First-principles data

hybrid DFT (HSE06) run on orthorhombic BeZn2O3 in Cmc2_1 finished: heavier-carrier mean m* from HSE06 = 1.904 m₀
phonons at Γ and the response to a field (r2SCAN) run on tetrarooseveltite (BiAsO4) finished: static dielectric constant used in AMSET = 33.2, effective phonon energy for polar optical scattering = 47 meV
hybrid DFT (HSE06) run on tetragonal CdHgMg2Se4 in I-42m finished: calculated E_g = 1.9 eV
r2SCANh run on triclinic V4ZnCu3O14 in P1 finished: magnetic moment = 0.0 Bohr magnetons per atom
isotropic Eliashberg theory in r2SCAN run on Ca3AgAl3Ge2 in P-62m finished: T_c (iso. Eliashberg, r2SCAN, incl. any SOC correction) = 0.0 K
r2SCAN+rVV10 run on cubic PbLa3C in Pm-3m finished: shear modulus G = 44 GPa, E = 108 GPa
Boltzmann equation in r2SCAN run on Y4Zr3O12 in P1, temperature: 300 finished: average lattice thermal conductivity at room temperature from the Boltzmann transport equation with r2SCAN = 3.57 W/mK, minimum over directions of the lattice thermal conductivity κ_l at room temperature from r2SCAN Boltzmann transport = 2.94 W/mK, max-to-min anisotropy ratio of the phonon thermal conductivity at room temperature from r²SCAN BTE calculations = 1.48, mean phonon Γ/ω (r2SCAN, 300 K) = 3.0 %, relative coherence contribution to the lattice thermal conductivity at room temperature (r2SCAN) = 17.7 %
hybrid DFT (HSE06) run on orthorhombic SnHfO4 in Cmmm finished: calculated E_g = 4.2 eV
an optimally tuned hybrid (PBE-based) run on zinc-blende BeTe finished: tuned short-range exact-exchange admixture = 35.2 %, Wannier spread Ω of the orbital used for tuning = 2.91 Å²
r2SCAN+rVV10 run on NaPb4S5 in I4/m, (100) surface finished: vacuum work function = 4.8 eV
DFT (r2SCAN) run on rhombohedral MgCN2 in R-3m finished: volume = 11 Å³/atom
DFT (r2SCAN) run on tetragonal MoAl2O6(110) surface in P4_2/mnm finished: ionization potential = 7.5 eV